Calculated properties

compound	space group	case	theory	remark	result
(11-20)-oriented LaTaSi3 surface	P63/mmc	film 6.2 angstroms in thickness	HSE06	-	near-Fermi-level density of states (DOS, window half-width ≈ 0.2 eV) 0.501 states/eV per atom
(010)-oriented Ca2CoTeO6 surface	P21/c	film 5.6 angstroms in thickness	r²SCAN+rVV10	-	conduction band minimum below the vacuum level 4.9 eV
FePd3	C2/m	Ag substituting for Pd (site 3 of 3), 1 in 24	r²SCAN	-	substitution energy 0.4 eV
Ta2Se	-	neutral Ta-site vacancy (14-fold site) in a sheet, 54-atom simulation cell, Se-rich chemical potentials	r²SCAN	doubtful	formation energy 2.3 eV
(11-20)-oriented ZrGe2O6 surface	P-31m	film 9.8 angstroms in thickness	SevenNet-0 (machine-learned potential)	-	specific surface energy 1.0 J m⁻²
HfPtSe3Te	C2/m	2D sheet, layer number N = 1	LDA	doubtful	electron work function 5.0 eV
BaPt4Ge12	Im-3	Ag substituting for Pt, 1 in 8	rev-vdW-DF2	-	near-Fermi-level density of states (DOS, window half-width ≈ 0.4 eV) 0.486 states/eV per atom
Nb2Mo2S7Se	Pm	-	HISS	-	near-Fermi-level density of states (DOS, window half-width ≈ 0.4 eV) 0.304 states/eV per atom
(110)-oriented LaYAgZn surface	F-43m	film 12.9 angstroms in thickness	PBEsol	-	near-Fermi-level density of states (DOS, window half-width ≈ 0.2 eV) 1.073 states/eV per atom
YIr6Ge3Si	P-6m2	neutral antisite Si on the Ge sublattice, 33-atom host supercell	optB88-vdW	-	near-Fermi-level density of states (DOS, window half-width ≈ 0.4 eV) 0.362 states/eV per atom
Cd6SSe3Te2	Pm	neutral Cd-site vacancy (site 5 of 6), 24-site supercell, all Δμ = 0 relative to the elemental phases	HSE06	doubtful: it includes the strain energy of another functional's geometry	formation energy 4.1 eV
Ba3CaSe4	Cmmm	-	M06	-	calculated energy gap 3.5 eV
Ti3Ta2C4	C2/m	Mo at the Ta position, 1-in-6 replacement	LDA	-	near-Fermi-level density of states (DOS, window half-width ≈ 0.4 eV) 0.349 states/eV per atom
MgSc6Ir5	Immm	-	PBEsol	without LO-TO splitting	maximum zone-center phonon frequency (no LO-TO splitting) 360 cm^-1
Ga2AlB3As6	P1	Te at the As position (site 5 of 6), 1-in-24 replacement	mBEEF	-	calculated widest DOS gap near the Fermi level E_F 0.767 eV; calculated HOMO-LUMO gap 0.000 eV
RuRhCoAl3	P4mm	-	r²SCAN	-	cell length a 2.939 Å; c-axis lattice parameter 8.769 Å
K2Li2PbO4	C2/m	-	HSE06	-	avg. distance from Li to its 4 NNs 1.951 Å
Ti4AgAu5	Cmmm	-	PBEsol	-	cell volume per atom 17 A^3/atom
(10-10)-oriented Sc6FeSe2 surface	P-62m	film 19.0 angstroms in thickness	r²SCAN	-	specific surface energy 0.7 J m⁻²
Ba2LaNbO6	C2/m	Zn at the Nb position, 1-in-4 replacement	RS-DDH	-	calculated HOMO-LUMO gap 0.000 eV; highest spin magnetic moment among all atomic sites 0.191 Bohr magnetons
(100)-oriented Sr2AlBiO6 surface	I4/m	film 11.1 angstroms in thickness	r²SCAN	-	VBM depth below vacuum 5.9 eV
Ca2BN	C2/m	neutral Ca vacancy (3-fold site), 24-atom cell	r²SCAN+D4	-	near-Fermi-level density of states (DOS, window half-width ≈ 0.4 eV) 0.310 states/eV per atom
MgLaAgIn	F-43m	Cd substituting for In, 1 in 8	PET-OMat-S (machine-learned potential)	-	substitution energy 0.3 eV
(110)-oriented NiAlS2 surface	I-42d	film 7.3 angstroms in thickness	LDA	doubtful: it includes the strain energy of another functional's geometry	specific surface energy 0.7 J m⁻²